bare Ru(0001) vs. methylated a-SiO2 as a SiOCH model (2.8 nm⁻² Si-CH3, 1.4 nm⁻² OH), initial uptake of bis(ethylcyclopentadienyl)ruthenium after the inhibitor thiophene (100 Pa; a full layer wherever it stays), precursor gas at 10 Pa
functional: transition-state theory on optB88-vdW//r²SCAN+rVV10 (no better than guessing on published processes)
remark: r2SCAN+rVV10 missed its lab check on sticking probabilities; first steps on ideal surfaces, not a film's selectivity; one patch of a glass that a learned potential made; the slab may have a lower form; this approach missed its lab check on selectivity; uptake on Ru(0001) is rough; uptake on SiOCH may be too high
log10 of the uptake rate on Ru(0001) over that on SiOCH (250 °C): 10.5
log10 of the uptake rate on Ru(0001) over that on SiOCH (350 °C): 8.0

amorphous SiO2 with 4.1 OH per nm², reaction O-[C3H9Si]* + MoO2Cl2 → O-MoOCl2(O[C3H9Si])* at a full inhibitor layer of (dimethylamino)trimethylsilane (bound by SiMe3(NMe2) + H* → SiC3H9* + C2H7N; 2.8 per nm²), 1.45 nm² cell
functional: r²SCAN+rVV10
remark: an unconfirmed saddle; one patch of a glass that a learned potential made; the slab has a lower form
Bader charge of the reacting Si atom at the transition state: 2.97 e
Bader charge of the reacting Mo atom at the transition state: 2.54 e

bare Ge(100) p(2×2) surface with tilted dimers, N atom (in C3H8N; bonded to 2 C, and to Ge of the surface) of the adsorbed product of the step Hf(NEtMe)4 → Hf(NEtMe)3* + NEtMe*, 0.78 nm⁻² coverage
functional: HSE06 ΔSCF on r²SCAN+rVV10 geometries
remark: its lab check passed, but had no case like this; the product may have lower forms
core-level N 1s binding energy (from the vacuum level of the adsorbate-free surface, calibrated to one measured line): 402.40 eV

amorphous HfO2 with 6.7 OH per 100 Å² of surface, HfI4 adsorbed on a full inhibitor layer of (dimethylamino)trimethylsilane (bound by SiMe3(NMe2) + H* → SiC3H9* + C2H7N; 2.5 per nm²), 1.19 nm² of surface per supercell
functional: r²SCAN+rVV10
remark: one patch of a glass that a learned potential made
shortest distance from the molecule's Hf to the surface's O: 2.10 Å
height of the precursor's Hf above the undisturbed layer's top heavy atom: -1.9 Å
net Bader charge of the adsorbed molecule: 0.04 e

substitutional F at the Ru site 1.3 Å below the Al-terminated RuAl(100) surface, relaxed F position: off-site
functional: RPBE on rescaled rev-vdW-DF2 geometries
remark: the same calculation in rev-vdW-DF2 missed its lab check on pure metals; metastable, as the impurity lies over 1 eV lower away from the site
substitution energy (F taken from gaseous HF minus ½ H2, Ru returned to solid Ru): 2.71 eV
segregation energy (from the like site 4.3 Å deep, negative if this site is favored): 0.20 eV

C2H4 adsorbed on OH-terminated amorphous InGaZnO4 (6.9 OH nm⁻²), non-dissociative adsorption, θ = 0.86 nm⁻²
functional: r²SCAN+rVV10
remark: not checked against measurements; one small patch, and a learned potential made the glass; the surface is metastable, as it has a lower form; a bond of the surface opens
adsorption energy (negative if bound): -0.80 eV

gaseous Hf(MeCp)(NMe2)2, name: bis(dimethylamido)(methylcyclopentadienyl)hafnium
functional: ωB97M-V//ωB97X-D3(BJ)
Hf 5d share of the orbital emptied by vertical ionization: 65 %
Hf 6s share of the orbital emptied by vertical ionization: 23 %
C 2p share of the orbital emptied by vertical ionization: 6 %
root-mean-square radius of the orbital emptied by vertical ionization: 1.8 Å

pristine W(110), Hf(NO3)4 adsorbed on a full inhibitor layer of bis(dimethylamino)dimethylsilane (bound by SiMe2(NMe2)2 → SiC4H12N* + C2H6N*; 1.3 per nm²), lateral cell area 1.48 nm², under 10 Pa of gas
functional: transition-state theory on optB88-vdW//r²SCAN+rVV10
remark: not checked against measurements; the adsorbed precursor is ionized, so this holds only at about one per cell; with estimated vibrations
log10 of the equilibrium fractional coverage by the intact molecule, ignoring reactions (250 °C): -3.7

gaseous GaH3(NMe3), name: trihydrido(trimethylamine)gallium
functional: ωB97X-D3(BJ)
zero-point energy: 3.944 eV

aqueous-phase Si–N bond breaking by HF in silicon nitride modeled by the Si(NHSiH3)3-NH2 cluster, 3 extra explicit H2O, [etchant] = 1 M, associative pathway
functional: ωB97M-V/SMD//B3LYP-D4
remark: this method missed its lab check; the change with temperature is unreliable; ωB97M-V's Si-N barriers are far below those from measured etch rates
Gibbs energy barrier at 80 °C (largest rise from the reactants or any minimum reached first): 26.4 kJ/mol
log10 of the Eyring rate per bond in s⁻¹ (80 °C, 1 mol/L of etchant): 9.0

Si3N4(0001) (β phase) covered by NH2 at 6.0 per nm² and NH at 6.0 per nm², etch step (*N)2(*NH)Si(NH2) + HF(g) → (*N)2(*NH)SiF + NH3(g) (HF replacing NH2), periodic surface cell, 1.50 nm² in area
functional: HSE06-D3(BJ)//r²SCAN+rVV10
remark: r2SCAN+rVV10 missed its lab check on barriers
activation barrier (from the adsorbed state): 1.12 eV
transition-state energy (relative to the separated reactants): 0.40 eV
reverse barrier (from the adsorbed products): 1.60 eV

reaction CCC* → C2* + C* on Si-terminated ZrSi2(021) (axes c < a < b)
functional: harmonic transition-state theory on RPBE//rev-vdW-DF2
remark: the surface itself rearranges
log10 of the forward rate constant in s⁻¹ (200 °C): -2.0
log10 of the forward rate constant in s⁻¹ (300 °C): 0.7
log10 of the forward rate constant in s⁻¹ (400 °C): 2.6
log10 of the backward rate constant in s⁻¹ (300 °C, per site at unit coverages): 0.5

CCHCHCHC adsorbed on Mo(110) already carrying 10.7 O adatoms per square nanometre, slab area 1.12 × 10⁻¹⁴ cm² per cell
functional: optB88-vdW//rev-vdW-DF2
remark: the same calculation in rev-vdW-DF2 missed its lab check on clean surfaces; the layer rearranges into a higher form than its reference, and a lower one may exist; the layer has a lower arrangement that the search missed
formation energy (against CH4(g) and H2(g)): 4.87 eV
change in adsorption energy from the clean surface (positive if weaker): 1.18 eV

RhSi (space group Pnma), monocrystalline, zero surface specularity, mean over crystallographic orientations
functional: RPBE + a Boltzmann size-effect model
remark: not checked against measurements; its bulk resistivity comes from a calculation that missed its lab check
thin-film resistivity at 295 K (5 nm thick): 192 μΩ cm
thin-film resistivity at 295 K (10 nm thick): 158 μΩ cm
thin-film resistivity at 295 K (20 nm thick): 141 μΩ cm
thin-film resistivity at 295 K (50 nm thick): 131 μΩ cm

pristine Ru(0001), band of the Ru-S stretch of S bonded to C and three Ru (mixed with the skeletal bend at Ru bonded to 9 Ru and S; skeletal bend at S bonded to C and three Ru; the higher in wavenumber of 2 such; one mode per cell) at the reacting site after the step EtSH → SEt* + H* (EtSH dissociates at a bond to H), computational cell 1.0 nm² in area
functional: r²SCAN+rVV10
remark: the product may have lower forms
mean length of the stretching bonds: 2.292 Å
Cartesian force constant between the bond's two atoms (along the bond): 7.6 eV/Å²
share of the named motion in the band: 28 %

hexagonal GaN, N antisite on the Ga site (NGa), net spin moment: 0 μB for charge +2, 1 μB for charge +1, metastable defect configuration for charge +1
functional: HSE06 + one-dimensional multiphonon theory
remark: other routes probably dominate; such values missed their lab check badly, and real capture can be far faster
direct multiphonon capture cross-section at 300 K (electron capture at charge +2): 1.8e-19 cm²
direct multiphonon capture cross-section at 150 K (electron capture at charge +2): 3.8e-20 cm²
direct multiphonon capture cross-section at 450 K (electron capture at charge +2): 9.9e-19 cm²
direct multiphonon capture coefficient at 300 K (electron capture at charge +2): 4.8e-12 cm³/s
activation energy of the capture cross-section near 300 K (electron capture at charge +2): 0.09 eV

the reaction AlCl* → Al* + Cl* on Al/Co-terminated CoAl(110)
functional: harmonic transition-state theory on rev-vdW-DF2
remark: this method missed its lab check on barriers
log10 of the forward rate constant in s⁻¹ (200 °C): 2.1
log10 of the forward rate constant in s⁻¹ (300 °C): 3.9
log10 of the forward rate constant in s⁻¹ (400 °C): 5.1
log10 of the backward rate constant in s⁻¹ (300 °C, per site at unit coverages): 9.0
log10 of the reaction probability per collision from the gas (300 °C): 0.0

TiAl3 (space group I4/mmm), bound C–vacancy pair, with the vacancy on the Al site,, the lowest of the inequivalent Al sites, C next to 2 Ti and 3 Al, including the vacancy's formation, C taken from diamond, removed Al referred to the pure element
functional: RPBE on rescaled r²SCAN geometries
remark: not checked against measurements
solution energy (without zero-point energy): 2.22 eV

hexagonal La2O3, substitutional Ta impurity at the La site (TaLa)
functional: HSE06
remark: a further charge may be stable
highest stable charge: 2 e
lowest stable charge: -4 e

NH2⁺ + Hf(NH2) + 2e⁻ fragmentation channel of gas-phase Hf(NH2)2 under electron impact
functional: ωB97M-V//ωB97X-D3(BJ)
remark: not checked against measurements; the spin-orbit correction may lower a closed shell slightly too much
thermochemical threshold energy at 0 K: 15.53 eV

reaction NH* + O* → OH* + N* on Si-terminated Mo5Si3(110)
functional: rev-vdW-DF2
remark: not checked against measurements
reaction energy (each species adsorbed separately): 0.95 eV

amorphous mixed oxide of indium, gallium and zinc in the atomic proportions 3:1:1, O atom (neighbours In at 2.11 Å (which has 5 O), In at 2.13 Å (6 O), In at 2.26 Å (7 O), In at 2.31 Å (6 O); 2.81 Å from the defect) at an O vacancy (charge +1; the missing O was bonded to 3 In; nearest metals In at 2.0 Å, In at 2.1 Å, In at 2.3 Å, In at 3.3 Å and Ga at 3.6 Å)
functional: r2SCAN
remark: not checked against measurements; a learned potential made the glass; it may ionize in a larger cell; this form is never the stable one in HSE06
isotropic ¹⁷O hyperfine coupling: -31.7 MHz
principal ¹⁷O hyperfine value (smallest in size): -27.0 MHz
principal ¹⁷O hyperfine value (middle in size): -27.0 MHz
principal ¹⁷O hyperfine value (largest in size): -41.1 MHz

O/Cu(111) with 9.1 O atoms nm⁻² adsorbed on the originally clean surface, removal of one surface atom as CuO(g), periodic surface cell, 0.66 nm² in area
functional: RPBE//r²SCAN+rVV10
remark: not checked against measurements; a rebuilt layer, which a real surface needn't reach; an upper bound
removal energy (at the easiest site found, with any ligands taken from the surface): 3.60 eV

PtAl (space group P213), free-standing 1.46 nm thick (100) film, 12 atomic layers, both faces Al/Pt-terminated and cut 0.92 Å above the next Al/Pt layer, 300 K, current along the less conductive in-plane <100> axis
functional: RPBE on rescaled r²SCAN geometries
remark: not checked against measurements
ballistic conductance per width: 4.94 G₀/nm
ballistic conductance per cross-sectional area: 0.258 ×10¹⁵ S/m²
ratio to the bulk's ballistic conductance per area: 1.11
ratio to the bulk's conductivity (at the same constant relaxation time): 1.15